bare TiN(100), surface Ti atom (bonded to 5 N, and to N of the adsorbate; level with the adsorbate-free surface's top heavy atom) beside the adsorbed product of the step SiH3(NSi2H6) → SiH3* + NSi2H6*, coverage 0.86 per nm² by PBEsol ΔSCF on r2SCAN+rVV10 geometries (remark: its lab check passed, but had no case like this; the program warned about the relaxation's electronic state; the product may have lower forms) -> core-level Ti 2p3/2 binding-energy shift (relative to the substrate's own line) 0.12 eV
anatase TiO2(001) hydroxylated to 4.7 terminal OH groups/nm², Ti atom (in C3H8O2Ti; bonded to 2 O, and to 2 O of the surface) of the adsorbed product of the step (O)2Ti(OiPr)2* + H2O → (O)2Ti(OH)(OiPr)* + iPrOH (earlier: Ti(OiPr)4 binds at O-H and loses OiPr as iPrOH, then the grafted group loses OiPr as iPrOH to another O-H), areal coverage of 0.78 per square nanometer by HSE06 ΔSCF on r2SCAN+rVV10 geometries (remark: its lab check passed, but had no case like this; the real surface's full reconstruction is left out; the product may have lower forms; less sure for a transition metal in a compound) -> core-level Ti 2p3/2 binding-energy shift (relative to the substrate's own line) -0.89 eV
TiSi2(001) (Strukturbericht C54, clean surface), surface Ti atom (bonded to 6 Si, and to O, Cl and Mo of the adsorbate; 0.1 Å above the adsorbate-free surface's top heavy atom) beside reacted MoOCl4 (split into Cl2Mo (on Si and Ti), O (on Si and Ti) and 2 × Cl (on Ti)), areal coverage of 0.64 per square nanometer by PBEsol ΔSCF on r2SCAN+rVV10 geometries (remark: its lab check passed, but had no case like this; the thin slab distorts; the surface is metastable, as it has a lower form; other products may be lower) -> core-level Ti 2p3/2 binding-energy shift (relative to the substrate's own line) 0.72 eV